Computed values

monoclinic Pd<sub>8</sub>SnSb<sub>2</sub> (#12) was studied in r²SCAN, where its avg. Bader vol. (Pd) equals 16.7 Å^3, its avg. Bader vol. (Sn) equals 16.1 Å^3 and its avg. Bader vol. (Sb) equals 17.4 Å^3.
Within r²SCAN, cubic SrBe<sub>13</sub> (#226) is found to have an avg. Bader vol. (Sr) of 16.3 Å^3 and an avg. Bader vol. (Be) of 9.6 Å^3.
Within r²SCAN, tetragonal MgFeIr<sub>6</sub> (#123) is found to have an avg. Bader vol. (Mg) of 4.6 Å^3, an avg. Bader vol. (Fe) of 8.9 Å^3 and an avg. Bader vol. (Ir) of 16.6 Å^3.
monoclinic KPu<sub>2</sub>O<sub>7</sub> (#6) was studied in r²SCAN+U, where its avg. Bader vol. (K) equals 20.5 Å^3, its avg. Bader vol. (Pu) equals 14.4 Å^3 and its avg. Bader vol. (O) equals 16.9 Å^3.
tetragonal Sc<sub>2</sub>UO<sub>6</sub> (#136) was studied in r²SCAN, where its avg. Bader vol. (Sc) equals 8.5 Å^3, its avg. Bader vol. (U) equals 14.2 Å^3 and its avg. Bader vol. (O) equals 14.1 Å^3.
Within r²SCAN+rVV10, Cs4AuI7 (C2/m) is found to have an avg. Bader vol. (Cs) of 41.0 Å^3, an avg. Bader vol. (Au) of 31.2 Å^3 and an avg. Bader vol. (I) of 54.0 Å^3.
Within r²SCAN, Eu(SeO3)Cl (Pnma) is found to have an avg. Bader vol. (Eu) of 15.6 Å^3, an avg. Bader vol. (Se) of 16.6 Å^3, an avg. Bader vol. (Cl) of 34.6 Å^3 and an avg. Bader vol. (O) of 16.5 Å^3.
tetragonal Mg<sub>4</sub>HfPd<sub>5</sub> (#123) was studied in r²SCAN, where its avg. Bader vol. (Mg) equals 5.6 Å^3, its avg. Bader vol. (Hf) equals 13.3 Å^3 and its avg. Bader vol. (Pd) equals 25.5 Å^3.
triclinic Cu<sub>7</sub>In<sub>3</sub> (#2) was studied in r²SCAN, where its avg. Bader vol. (Cu) equals 13.1 Å^3 and its avg. Bader vol. (In) equals 17.5 Å^3.
Within r²SCAN, monoclinic Na<sub>2</sub>InAcF<sub>8</sub> (#10) is found to have an avg. Bader vol. (Na) of 8.5 Å^3, an avg. Bader vol. (In) of 11.3 Å^3, an avg. Bader vol. (Ac) of 21.0 Å^3 and an avg. Bader vol. (F) of 15.2 Å^3.
Within r²SCAN, triclinic Sc<sub>3</sub>TaMn<sub>8</sub> (#1) is found to have an avg. Bader vol. (Sc) of 11.5 Å^3, an avg. Bader vol. (Ta) of 20.0 Å^3 and an avg. Bader vol. (Mn) of 17.0 Å^3.
Within r²SCAN, SrPd9Ge3 (C2/m) is found to have an avg. Bader vol. (Sr) of 16.7 Å^3, an avg. Bader vol. (Pd) of 17.3 Å^3 and an avg. Bader vol. (Ge) of 13.6 Å^3.
Within r²SCAN, tetragonal Ir<sub>2</sub>FeAl (#123) is found to have an avg. Bader vol. (Ir) of 20.3 Å^3, an avg. Bader vol. (Fe) of 9.3 Å^3 and an avg. Bader vol. (Al) of 4.2 Å^3.
Within r²SCAN+rVV10, rhombohedral CrSiSe<sub>3</sub> (#148) is found to have an avg. Bader vol. (Cr) of 11.1 Å^3, an avg. Bader vol. (Si) of 10.4 Å^3 and an avg. Bader vol. (Se) of 29.5 Å^3.
MoCsBr₆ (C2/c, no. 15) was studied in r²SCAN+U+rVV10, where its avg. Bader vol. (Cs) equals 36.0 Å^3, its avg. Bader vol. (Mo) equals 13.0 Å^3 and its avg. Bader vol. (Br) equals 34.0 Å^3.
orthorhombic W<sub>3</sub>Mo (#63) was studied in r²SCAN, where its avg. Bader vol. (W) equals 16.2 Å^3 and its avg. Bader vol. (Mo) equals 14.8 Å^3.
Within r²SCAN, monoclinic Ti<sub>7</sub>Cr<sub>6</sub> (#12) is found to have an avg. Bader vol. (Ti) of 13.4 Å^3 and an avg. Bader vol. (Cr) of 17.5 Å^3.
triclinic NaBa<sub>3</sub>Pu<sub>2</sub>O<sub>9</sub> (#1) was studied in r²SCAN+U, where its avg. Bader vol. (Na) equals 7.7 Å^3, its avg. Bader vol. (Ba) equals 24.2 Å^3, its avg. Bader vol. (Pu) equals 14.0 Å^3 and its avg. Bader vol. (O) equals 14.9 Å^3.
Within r²SCAN+rVV10, Sc3Br7Cl (Cm) is found to have an avg. Bader vol. (Sc) of 10.7 Å^3, an avg. Bader vol. (Br) of 35.4 Å^3 and an avg. Bader vol. (Cl) of 29.6 Å^3.
Within r²SCAN, trigonal Y<sub>2</sub>Pd<sub>3</sub>PtAl<sub>2</sub> (#156) is found to have an avg. Bader vol. (Y) of 14.9 Å^3, an avg. Bader vol. (Pd) of 24.2 Å^3, an avg. Bader vol. (Pt) of 28.4 Å^3 and an avg. Bader vol. (Al) of 9.4 Å^3.
CeScO2Se (P4mm) was studied in r²SCAN, where its avg. Bader vol. (Ce) equals 18.8 Å^3, its avg. Bader vol. (Sc) equals 9.8 Å^3, its avg. Bader vol. (O) equals 15.0 Å^3 and its avg. Bader vol. (Se) equals 36.8 Å^3.
monoclinic Sr<sub>2</sub>PdAs<sub>2</sub> (#12) was studied in r²SCAN+rVV10, where its avg. Bader vol. (Sr) equals 19.7 Å^3, its avg. Bader vol. (Pd) equals 24.7 Å^3 and its avg. Bader vol. (As) equals 31.7 Å^3.
Within r²SCAN, tetragonal NbMnNi<sub>14</sub> (#123) is found to have an avg. Bader vol. (Nb) of 12.0 Å^3, an avg. Bader vol. (Mn) of 10.0 Å^3 and an avg. Bader vol. (Ni) of 11.1 Å^3.
monoclinic ZnCo<sub>4</sub>O<sub>8</sub> (#12) was studied in r²SCAN+U, where its avg. Bader vol. (Zn) equals 9.3 Å^3, its avg. Bader vol. (Co) equals 6.9 Å^3 and its avg. Bader vol. (O) equals 11.9 Å^3.
monoclinic SnPTe<sub>3</sub> (#7) was studied in r²SCAN+rVV10, where its avg. Bader vol. (Sn) equals 26.8 Å^3, its avg. Bader vol. (P) equals 19.0 Å^3 and its avg. Bader vol. (Te) equals 37.1 Å^3.
Within r²SCAN, tetragonal YPt<sub>2</sub>Al<sub>2</sub> (#139) is found to have an avg. Bader vol. (Y) of 15.3 Å^3, an avg. Bader vol. (Pt) of 32.1 Å^3 and an avg. Bader vol. (Al) of 6.4 Å^3.
monoclinic Ca<sub>6</sub>Si<sub>2</sub>O (#14) was studied in r²SCAN, where its avg. Bader vol. (Ca) equals 16.0 Å^3, its avg. Bader vol. (Si) equals 49.7 Å^3 and its avg. Bader vol. (O) equals 16.4 Å^3.
Ti3Nb2In (P4/mmm) was studied in r²SCAN, where its avg. Bader vol. (Ti) equals 13.1 Å^3, its avg. Bader vol. (Nb) equals 22.6 Å^3 and its avg. Bader vol. (In) equals 25.3 Å^3.
Within r²SCAN, Ca2MgAl2Si3O12 (P1) is found to have an avg. Bader vol. (Ca) of 11.4 Å^3, an avg. Bader vol. (Mg) of 4.5 Å^3, an avg. Bader vol. (Al) of 3.4 Å^3, an avg. Bader vol. (Si) of 2.8 Å^3 and an avg. Bader vol. (O) of 14.3 Å^3.
YCoAl (P-62m) was studied in r²SCAN, where its avg. Bader vol. (Y) equals 15.5 Å^3, its avg. Bader vol. (Co) equals 24.3 Å^3 and its avg. Bader vol. (Al) equals 14.6 Å^3.
PaK₂RbI₈ (P2/m, no. 10) was studied in r²SCAN+rVV10, where its avg. Bader vol. (Rb) equals 31.6 Å^3, its avg. Bader vol. (K) equals 23.2 Å^3, its avg. Bader vol. (Pa) equals 20.9 Å^3 and its avg. Bader vol. (I) equals 56.2 Å^3.
Within r²SCAN, hexagonal Zr<sub>4</sub>C<sub>2</sub>PS (#187) is found to have an avg. Bader vol. (Zr) of 12.7 Å^3, an avg. Bader vol. (C) of 15.4 Å^3, an avg. Bader vol. (P) of 22.2 Å^3 and an avg. Bader vol. (S) of 21.7 Å^3.